First-principles data

With r²SCAN, we obtain for monoclinic Cs$_{3}$KAg$_{2}$Sb$_{2}$ (Pm) an E$_{f}$ of -0.50 eV atom⁻¹.

Calculations on a substitutional Ga impurity at the Sn site (next to 4 Sn) in tetragonal SiSn (I-4m2) (substitution level 1/25) with GGA-PBEsol yield an electronic DOS in a window of about ±0.4 eV centered on the Fermi energy of 0.132 states/eV per atom.

Calculations on a substitutional Hg impurity at the In site in monoclinic Cs$_{2}$RbInI$_{4}$ (P2/m) (substitution level 1/4) with GGA-PBEsol yield a substitutional energy of 1.21 eV.

With HSE12, we obtain for the (11-20) face of trigonal TiNb$_{2}$Ru$_{3}$ (P-3m1) (thickness t = 4.4 Å) a WF of 4.43 eV.

Calculations on a substitutional Sn impurity at the Pb site in monoclinic SrPb$_{2}$Te$_{3}$ (C2/m) (substitution level 1/10) with r²SCAN yield a length of lattice vector a of 8.061 Å, a unit-cell parameter b of 14.02 Å, a cell length c of 4.662 Å, a mean dopant–neighbour distance over the 6 closest atoms of 3.242 Å and a relative variation of the volume per atom of -0.388 %.

Calculations on N substituting for O (next to 2 La, 1 Lu and 1 Y) in La3Y2LuO9 (P3m1) (11.1% N) with LDA (remark: doubtful: differences from other cells or methods may come from unequal k-meshes, smearings or other settings) yield a maximum site-projected spin moment of 0.264 μ_B.

Calculations on a neutral V vacancy (site 2 of 3) in V3Rh5 (Amm2) (32-atom cell) with HSE yield a spin polarization P close to the Fermi level of 14.74 % and a maximum site-projected spin moment of 2.078 μ_B.

With HSE06+D3(BJ), we obtain for a two-dimensional crystal of monoclinic KOsOCl$_{4}$ (C2/m) (layer count 1) (remark: doubtful: it includes the strain energy of another functional's geometry) an E$_{f}$ of -1.00 eV atom⁻¹.

Calculations on Ti$_{2}$CF$_{2}$ MXene with LDA (remark: doubtful: it includes the strain energy of another functional's geometry) yield an E$_{f}$ of -2.38 eV atom⁻¹.

Calculations on cubic MgYCo$_{4}$ (F-43m) with SevenNet-l3i5 (machine-learned potential) yield a modulus of rigidity (Hill average) of 35.78 GPa, an aggregate Young's modulus Y (VRH) of 96.61 GPa, an elastic constant C$_{11}$ of 141.4 GPa, an elastic constant C$_{12}$ of 90.40 GPa, an elastic constant C$_{44}$ of 44.88 GPa and an ω$_{max}$(Γ) of the simulation cell of 268.2 cm⁻¹.

Calculations on the (010) surface of FeGeOS (P212121) (3.6 Å film) with HISS yield a computed energy gap of 1.10 eV.

Calculations on orthorhombic ScNiLiAl (Imm2) with optB88-vdW yield a computed energy gap of 0.00 eV.